Simulation summary

SiO2/Si0.75Ge0.25(001) strained to Si, Si dangling bond (backed by two Si and one Ge, a model of the Pb1 centre) near the interface, 1.0 Å into the Si0.75Ge0.25 from interface 1, total charge 0, reaction: Si-Cl + H2O → Si-OH + HCl
functional: r2SCAN + transition-state theory with a kT/h prefactor
remark: one path at one site in one model; an end point may not be fully relaxed; not checked against measurements
log10 of the ZPE-corrected forward rate constant in s⁻¹ at 125 °C: -2.1
log10 of the ZPE-corrected forward rate constant in s⁻¹ at 400 °C: 4.3
common logarithm of the zero-point-corrected back-reaction rate in s⁻¹ at 125 °C: 3.1
common logarithm of the zero-point-corrected back-reaction rate in s⁻¹ at 400 °C: 7.3